DFT results

When CaAg<sub>2</sub>SnF<sub>8</sub> (P2/m) is calculated with r2SCAN meta-GGA, the elastic stiffness C44 is 15.6 GPa, the elastic stiffness C55 is 15.0 GPa, the elastic stiffness C66 is 29.1 GPa, the elastic stiffness C15 is -1.3 GPa, the elastic stiffness C25 is -2.5 GPa and the elastic stiffness C35 is -7.3 GPa.
When CaMgIn<sub>3</sub> (I-4m2) is calculated with r2SCAN meta-GGA, the elastic stiffness C11 is 76.4 GPa, the elastic stiffness C12 is 26.8 GPa, the elastic stiffness C13 is 22.4 GPa, the elastic stiffness C33 is 102 GPa, the elastic stiffness C44 is 25.7 GPa and the elastic stiffness C66 is 18.2 GPa.
We ran r2SCAN meta-GGA on V2Fe4Al3 (P-3m1) and found that its elastic stiffness C11 is 297 GPa, its elastic stiffness C12 is 88.6 GPa, its elastic stiffness C13 is 45.6 GPa, its elastic stiffness C33 is 343 GPa, its elastic stiffness C44 is 77.7 GPa and its elastic stiffness C14 is 33.4 GPa.
We ran r2SCAN meta-GGA on Ba<sub>4</sub>Pt<sub>3</sub>Zn (Pmm2) and found that its elastic stiffness C44 is 12.5 GPa, its elastic stiffness C55 is 15.0 GPa and its elastic stiffness C66 is 19.6 GPa.
We ran r2SCAN meta-GGA on Ta<sub>3</sub>W (P2/m) and found that its elastic stiffness C46 is -4.6 GPa.
When MoNiPt6 (P4/mmm) is calculated with r2SCAN meta-GGA, the elastic stiffness C11 is 362 GPa, the elastic stiffness C12 is 208 GPa, the elastic stiffness C13 is 209 GPa, the elastic stiffness C33 is 338 GPa, the elastic stiffness C44 is 123 GPa and the elastic stiffness C66 is 122 GPa.
When NiCoO<sub>3</sub> (P-1) is calculated with r²SCAN+U, the elastic stiffness C45 is -1.4 GPa, the elastic stiffness C46 is 1.4 GPa and the elastic stiffness C56 is -3.2 GPa.
When ZrGa (I4<sub>1</sub>/amd) is calculated with r2SCAN meta-GGA, the elastic stiffness C11 is 207 GPa, the elastic stiffness C12 is 90.4 GPa, the elastic stiffness C13 is 60.5 GPa, the elastic stiffness C33 is 275 GPa, the elastic stiffness C44 is 68.5 GPa and the elastic stiffness C66 is 137 GPa.
We ran r²SCAN+U on InMoO4 (P21/c) and found that its elastic stiffness C44 is 82.5 GPa, its elastic stiffness C55 is 50.9 GPa, its elastic stiffness C66 is 74.6 GPa, its elastic stiffness C15 is -0.5 GPa, its elastic stiffness C25 is 19.0 GPa and its elastic stiffness C35 is -14.4 GPa.
We ran r2SCAN meta-GGA on CaCo<sub>2</sub>GeN (Cmcm) and found that its elastic stiffness C44 is 66.4 GPa, its elastic stiffness C55 is 92.2 GPa and its elastic stiffness C66 is 72.8 GPa.
We ran r²SCAN+rVV10 on C<sub>6</sub>H<sub>14</sub>N<sub>4</sub>O<sub>2</sub> (C2/c) and found that its elastic stiffness C44 is 6.6 GPa, its elastic stiffness C55 is 6.9 GPa, its elastic stiffness C66 is 31.5 GPa, its elastic stiffness C15 is 2.1 GPa, its elastic stiffness C25 is 6.4 GPa and its elastic stiffness C35 is -9.8 GPa.
When La<sub>4</sub>Pd<sub>2</sub>Ga<sub>5</sub> (P2/m) is calculated with r2SCAN meta-GGA, the elastic stiffness C44 is 35.0 GPa, the elastic stiffness C55 is 26.7 GPa, the elastic stiffness C66 is 24.9 GPa, the elastic stiffness C15 is 4.0 GPa, the elastic stiffness C25 is -1.8 GPa and the elastic stiffness C35 is 1.8 GPa.